DFT results

At the rev-vdW-DF2 level, the reaction ScCp2Cl* → ScCp2* + Cl* on Al/Sc-terminated Al3Sc(111) precovered with 3.4 CH3CH(CH2)CH3 per nm² (cell cross-section 2.03 nm^2) (remark: the barrier may be too high, as the path starts above the reactants' lowest state) shows a Sc-Cl bond length in the transition state (breaking bond) of 3.86 angstrom, a TS imaginary mode frequency with a frozen slab (absolute value) of 71 cm-1, a q_Bader(ads) at the TS of -0.23 e and a zero-point vibrational energy correction to the forward reaction barrier of 0.02 eV. At the r²SCAN+rVV10//rev-vdW-DF2 level, H transfer from adsorbed SiH2OCH(CH3)2 to the Si/Ti-terminated C54-TiSi2(131) surface (unit cell with a < b < c) to give SiHOCH(CH3)2* and H* (remark: not checked against measurements) shows a reaction energy at infinite separation of the adsorbed species of 0.11 eV. At the HSE06 level, a Ti_Hf-F_O pair in m-HfO2 (3-coordinate O site, mean O–Hf bond length 2.08 Å, spin-only moments 1 μB (charge 0) and 2 μB (charge -1)) shows an ε(0/−) − E_v of 4.94 eV and an E_c − ε(0/−) of 0.78 eV. At the r²SCAN level, a Cr_i center in Ti5Si3 in #193 (remark: not checked against measurements) shows a Cr defect formation energy (reference: elemental bulk Cr) of 2.50 eV. At the r²SCAN-D4/SMD//B3LYP-D4 level, the reaction SiF3-SiH2F + HF2⁻ (Si-Si cleavage, aqueous, Si cluster model) (3 added explicit waters, c(etchant) = 1 mol/L, associative path instead of the lowest path located) (remark: this method missed its lab check) shows a maximum Gibbs energy rise from the reactants or any minimum to a later transition state at 25 °C of 62.3 kJ mol⁻¹. At the TASK on r²SCAN+rVV10 geometries level, a ferroelectric o-phase (Pca21) HfO2 (001) layer between two grounded Ti-terminated TiN (111) contacts (abrupt monodomain MFM stack, ferroelectric of 10 cation layers, rs-TiN strained to its lattice, P with respect to cubic fluorite) (remark: the same calculation in HSE06 missed its lab check) shows an electron injection barrier at the electrode from which the polarization points away of 1.55 eV, an electron barrier height for polarization directed toward the interface of 1.62 eV, a depth of the valence-band maximum below the electrode Fermi level (P away from the interface) of 4.28 eV and a Φ_p (P pointing toward the interface) of 4.22 eV. At the ωB97M-V/C-PCM//B3LYP-D4 level, the aqueous cleavage of the Ge-Si bond of GeH-Si at a corner of a ten-atom cage cut from silicon and capped with H, as on a (111) face, with Si elsewhere (a cluster model of SiGe) by OH⁻ (with 3 extra water molecules treated explicitly, 1 mol L⁻¹ etchant, direct pathway involving no adduct) (remark: this method missed its lab check; ωB97M-V's barriers for Ge and SiGe are far above those from measured etch rates) shows a log10 of the Eyring rate constant per bond (s⁻¹) at 25 °C and 1 M etchant of -9.9. According to LAK with a full core hole on r²SCAN geometries, an O atom (of a hydroxyl; neighbours Ga at 1.84 Å (which has 4 O), Ga at 1.92 Å (5 O); H at 0.993 Å; 0.99 Å from the defect) at interstitial H (charge +1; as a hydroxyl; nearest metals Ga at 2.3 Å, Ga at 2.4 Å, Ga at 2.6 Å, Ga at 3.3 Å and Ga at 3.3 Å) in amorphous Ga-Zn-O with Ga:Zn = 2:1 (1 eV smearing, energy calibration from the experimental ZnO peak position) (remark: not checked against measurements; a learned potential made the glass) has an oxygen K-edge photoabsorption cross section at peak 1 of 2 of 0.98 Mb and a X-ray absorption cross-section σ at the 2nd of 2 O K-edge peaks of 1.44 Mb. At the r²SCAN on r²SCAN+rVV10 geometries level, the reaction P-O + HBr → P-Br + H-O of one molecule with one P-O bond in phosphosilicate glass (PSG) with P:Si = 1:8 (Si32P4O74 model) (lowest of all such bonds tested) (remark: the same calculation in r2SCAN+rVV10 missed its lab check on reaction energies; the glass is a bond-switching model) shows a reaction energy ΔE referenced to the isolated molecule and the bare glass, negative if favorable of 0.18 eV. According to rev-vdW-DF2, an ordered monolayer of the alcohol C10H5F17O (R-OH → RO* + ½ H2, R = 1H,1H,2H,2H-perfluorodecyl) on clean Cu(111) (areal density 2.6 nm⁻², 1-molecule supercell) (remark: this kind of calculation missed its lab check) has a monolayer thickness (top atom of the uncoated surface to top atom of the molecules, excluding H) of 11.3 angstrom. At the r²SCAN-D4/SMD//B3LYP-D4 with 12 explicit outer waters level, the aqueous ligand substitution [Au(C2H8N2)(H2O)2]³⁺ + C2H8N2 → [Au(C2H8N2)2]³⁺ + 2 H2O (ligand, in any protonation state: ethylenediamine) (remark: the same calculation in ωB97M-V/SMD missed its lab check; the method's mean absolute error on like measurements is 2.9 log units; a structure keeps a stray imaginary mode) shows a log stability constant (log₁₀ K) at 25 °C of 24.3. According to r²SCAN+rVV10, polar orthorhombic (Pca21) ZrO2 with In on 6.25% of the cation sites and compensating vacancies on 1.56% of the O sites (film orientation (001), biaxial strain -2%, one Zr30In2O63 SQS, switching path: uniform, via tetragonal) has a mean anion displacement relative to the cations of 0.571 angstrom and an effective charge per anion over the polarisation reversal path of -2.05 e. At the LC-ωPBE-D3(BJ)/SMD//B3LYP-D4 level, the aqueous Si(SiH3)3–Br + F⁻ reaction (Si–Br scission, cluster model of Si after halogen etching) (with 2 extra explicit water molecules and 1 M etchant, via an associative route) (remark: this method missed its lab check; no saddle was found, so a constrained structure stands in for it; in ωB97M-V/SMD it lies below a neighboring minimum, so is no barrier from that side) shows a G(TS1) − G(separated reactants) for Si–F formation at 25 °C of 28.5 kJ mol⁻¹. According to ωB97M-V//ωB97X-D3(BJ), the insertion reaction NiCl2 + SiCl2 → Ni(SiCl3)Cl in the gas phase (remark: this method missed its lab check on transition metals' reaction enthalpies; an atom bridges the metal and another atom in the product) has a reaction enthalpy ΔH_r (298 K) of -124.9 kJ mol⁻¹, a reaction Gibbs energy Δ_rG at 100 °C and 1 bar of -62.7 kJ mol⁻¹, a reaction Gibbs energy Δ_rG at 200 °C and 1 bar of -45.8 kJ mol⁻¹, a reaction Gibbs energy Δ_rG at 300 °C and 1 bar of -29.1 kJ mol⁻¹ and a reaction Gibbs energy Δ_rG at 400 °C and 1 bar of -12.5 kJ mol⁻¹. According to transition-state theory on RPBE//r²SCAN+rVV10, the reaction H2O(g) + CH3* → OH* + CH4(g) (exchange with a surface group; the molecule's H atom bonds to the surface group's C atom, and the rest of the molecule stays on the surface) at a surface In atom on otherwise clean InN(10-10) (a neighbouring N bears H, 1.61 nm² cell) (remark: not checked against measurements) has a log10 of the rate in s⁻¹ per unoccupied site for gas-phase reactant at 1 Torr crossing the barrier at 400 °C of -1.1, a log10 of the rate in s⁻¹ per unoccupied site for gas-phase reactant at 1 Torr crossing the barrier at 550 °C of -0.4, a log10 of the rate in s⁻¹ per unoccupied site for gas-phase reactant at 1 Torr crossing the barrier at 700 °C of 0.1, a base-10 logarithm of the rate constant (s⁻¹) at 400 °C, with the adsorbed state as the initial state of 7.0, a base-10 logarithm of the rate constant (s⁻¹) at 550 °C, with the adsorbed state as the initial state of 8.1 and a base-10 logarithm of the rate constant (s⁻¹) at 700 °C, with the adsorbed state as the initial state of 8.8. According to RPBE//rev-vdW-DF2, adsorbed HF + adsorbed O → adsorbed OH + adsorbed F over Rh(100) (remark: a lower minimum lies just before the saddle; the saddle is mainly another motion than the bond's breaking) has an E_act vs. separately adsorbed reactants of 0.01 eV. At the r²SCAN level, regular bond between two germanium atoms near the Ge(001)/GeO2 interface (located in Ge, interface 1 at a distance of 1.1 Å) (remark: one site in one model; shallow levels aren't counted) shows a stable charge state throughout the Ge band gap of 0.00 e. According to optB88-vdW on rev-vdW-DF2 geometries, an ordered monolayer of the amine C10H6F17N (R-NH2 → RNH2*, R = 1H,1H,2H,2H-perfluorodecyl) on clean Ru(0001) (areal density 2.27 nm⁻², 1-molecule supercell) (remark: not checked against measurements) has a per-molecule reaction energy ΔE_r (from the uncoated surface and gaseous reactant, ΔE_r < 0 favorable) of -2.35 eV. At the ωB97X-D3(BJ) level, the protonolysis reaction ZrHCl3(g) + H2(g) → ZrH2Cl2(g) + HCl(g) shows a ΔS_r(T = 298 K, P = 1 bar) of 28.4 J/(mol K) and a zero-point energy correction to the reaction enthalpy of 3.0 kJ mol⁻¹. At the HSE06 level, a C_N-C_N pair in sinoite (Si2N2O) (charge 0, spin 1, about C1 symmetry, nucleus: C with 3 Si at 1.80 to 1.81 Å, part of the defect, 2.88 Å from the atom with the most spin) shows a ¹³C Fermi contact term a of 31.1 MHz, an axial component b of the carbon-13 hyperfine tensor (A∥ = a + 2b) of 33.6 MHz, a site spin magnetisation (Voronoi-cell integration) of 0.797 electrons, a l = 0 projected spin population in the atom's PAW sphere of 0.022 electrons and an integrated p spin density inside the atomic PAW sphere of 0.374 electrons. According to PBEsol ΔSCF on r²SCAN+rVV10 geometries, an N atom (bonded to 2 C and Ti, and to Zr of the surface; N-C 1.47 Å, N-Ti 2.00 Å, N-surface Zr 2.44 Å) of intact adsorbed Ti(NMe2)4 on ZrO2(-111) (monoclinic, hydroxylated, bridging OH at 4.5 nm⁻²) (at a coverage of 0.75/nm²) (remark: its lab check passed, but had no case like this; a bond of the surface opens) has a N 1s binding energy (referenced to the vacuum level of the adsorbate-free surface, calibrated to one measured line) of 403.05 eV. At the r²SCAN on an unrelaxed geometry taken from a crystal level, gaseous Ta(iPr-amd)(C5Me5)(NtBu) (from the crystal with space group P212121, 4 formula units per primitive cell) shows an E(S = 3/2) − E(S = 1/2) of 364 kJ mol⁻¹. According to LAK on r²SCAN geometries, an O atom (bonded to 1 In, 2 Ga and 1 Zn; 3.70 Å from the defect) at an O vacancy (charge +2; the missing O was bonded to 2 Ga and 1 Zn; nearest metals Ga at 2.5 Å, Zn at 2.7 Å, Ga at 2.7 Å, Ga at 2.9 Å and Ga at 3.1 Å) in amorphous 1:2:1 indium-gallium-zinc oxide (remark: such values missed their lab check; a learned potential made the glass) has a ¹⁷O quadrupole coupling C_Q (eQV_zz/h) of 1.32 MHz. According to PBEsol on r²SCAN+rVV10 geometries, a T-phase (P42/nmc) Hf0.5Zr0.5O2 (101) film with 6 layers of metal ions and vacuum on both sides (indexed on a 3.6 × 3.6 × 5.2 Å cell, Hf and Zr in alternate planes, bare, doped with 1 Ta for Hf and 1 N for O per 45 Å² cell, dopants in the outermost cation layer) (remark: not checked against measurements; the doped film is only metastable) has an E_sol relative to monoclinic TaON (taken up) and monoclinic HfO2 (given off) of 0.154 eV per Ta and a change in vacuum-level discontinuity on dopant incorporation (surface near the dopants minus remote surface) of 0.23 eV.